Simulation summary

At the EAM (force field) level, the (0001) surface of Fe9PtPd2 (P-3m1) (12.7 Å film) shows a surface energy γ of 1.4 J/m^2. According to PBEsol, the Sc-Pd-Cu-Sn compound ScPdCuSn (No. 216) has an average volume per atom of 17 Å^3/atom. At the r²SCAN level, Bi substituting for S in chalcopyrite CuInS2 (I-42d) (1 in 16) shows a ΔE_sub of 2.4 eV. At the OFR2 level, the Sb_Si defect in MoNi2Si2 (molybdenum nickel silicide) (No. 127) (1 in 12) (remark: doubtful: it includes the strain energy of another functional's geometry) shows a ΔE_sub of 2.5 eV. According to MN15, the As_S defect in Li2PbSnS2Se2 (No. 5) (1 in 8) (remark: doubtful) has a computed max. energy gap near E_F of 2.549 eV. At the MS0 level, ZrMoWO8 (zirconium molybdenum tungsten oxide) (No. 9) shows an onset energy of strong light absorption (abs. coeff. 10/μm) of 3.781 eV, a R(589 nm) of 16.66 %, a refractive index n (λ = 589 nm) of 2.379, an optical constant k at λ = 589 nm of 0.000, a refractive index n (λ = 193 nm) of 2.064 and an optical constant k at λ = 193 nm of 1.279. According to rev-vdW-DF2, the neutral Ag_i defect in La-Y-Ag-Zn compound LaYAgZn (No. 99) (32-atom cell) has a density of states within about 0.4 eV of the Fermi energy of 0.871 states/eV per atom. According to LDA, the (110) surface of ZrRuSb (F-43m) (11.1 Å film) (remark: doubtful: it includes the strain energy of another functional's geometry) has a surface energy γ of 1.7 J/m^2. At the r²SCAN level, the P_O defect (site 2 of 2) in NaZnSO4F (No. 15) (1 in 16) shows a total spin magnetic moment of the cell of 1 μ_B and a largest atomic spin magnetic moment of 0.399 μ_B. At the r2SCAN+D3(BJ) level, the S_O defect in La5B2N4O2 (No. 2) (1 in 4) shows a ΔE_sub of 2.0 eV. According to rMS-RPBEl, Co2AuSn4 (R-3m) has a density of states within about 0.4 eV of the Fermi energy of 0.552 states/eV per atom. According to HISS, Ca6Sn2O (calcium tin oxide) (No. 164) has a computed smallest valence-to-conduction band gap at the same k-point of 0.531 eV and an orientationally averaged effective hole mass (harmonic average) of 0.207 m0.